Computed values

DFT-r2SCAN run on Ba5(PO4)3Br [P63/m] finished: electrons per atom (filled shells, Br 4p) = 5.8, band centre from the valence band top (filled shells, Br 4p) = -1.30 eV
DFT-r2SCAN run on Zr5Co2Bi [I4/mcm] finished: electrons per atom (filled shells, Bi 6p) = 3.7, band centre from the Fermi level (filled shells, Bi 6p) = -3.43 eV
DFT-r2SCAN run on CaLaNiCu intermetallic [Amm2, No. 38] finished: electrons per atom (filled shells, Cu 3d) = 9.8, band centre from the Fermi level (filled shells, Cu 3d) = -3.23 eV
DFT-r2SCAN run on cesium lithium ruthenium fluoride CsLiRuF6 [P312, No. 149] finished: electrons per atom (filled shells, Cs 5p) = 6.0, band centre from the valence band top (filled shells, Cs 5p) = -7.18 eV, electrons per atom (filled shells, Ru 4d) = 5.6, band centre from the valence band top (filled shells, Ru 4d) = -4.06 eV, electrons per atom (filled shells, F 2p) = 5.6, band centre from the valence band top (filled shells, F 2p) = -4.80 eV
DFT-r2SCAN run on Rb [Fddd] finished: electrons per atom (filled shells, Rb 4p) = 6.0, band centre from the Fermi level (filled shells, Rb 4p) = -13.78 eV
DFT-r2SCAN run on Mg3Rh2Al7 intermetallic [C2/c, No. 15] finished: electrons per atom (filled shells, Rh 4d) = 8.7, band centre from the Fermi level (filled shells, Rh 4d) = -3.33 eV, electrons per atom (filled shells, Al 3p) = 2.4, band centre from the Fermi level (filled shells, Al 3p) = -3.45 eV
DFT-r2SCAN run on NdPtGa intermetallic [Pnma, No. 62] finished: electrons per atom (filled shells, Ga 4p) = 2.2, band centre from the Fermi level (filled shells, Ga 4p) = -2.75 eV
r²SCAN+rVV10 run on Pb2IBrF2 [P4mm, No. 99] finished: electrons per atom (filled shells, Br 4p) = 5.4, band centre from the valence band top (filled shells, Br 4p) = -1.61 eV, electrons per atom (filled shells, F 2p) = 5.6, band centre from the valence band top (filled shells, F 2p) = -4.12 eV